Calculated properties

At the HSE06 level, Mg₃Zn₃S₂Se₄ in Cm, monoclinic (+2% [010] uniaxial strain) shows a longest distance from Se to its first shell of neighbours of 2.592 Å and a mean transverse strain of -0.643 %. According to r²SCAN, Sc3GeSe2 in Immm (+3% uniaxial strain along [100]) has a longest distance from Se to its first shell of neighbours of 2.839 Å and a mean transverse strain of -0.714 %. At the r²SCAN+rVV10 level, α-SnSe in Pnma, orthorhombic shows a longest distance from Se to its first shell of neighbours of 2.771 Å.